Computed values

* InGaZnO4 (R3m) with Zr on 6.25% of the Zn sites (7.7×10²⁰ cm⁻³), crystal with Ga and Zn in separate layers, periodic array of neutral dopants, at the undoped r2SCAN lattice, no spin-orbit coupling: TASK on r2SCAN geometries (remark: the same calculation in HSE06 missed its lab check) calculated bandgap shift upon doping, measured between the host-like band edges 0.004 eV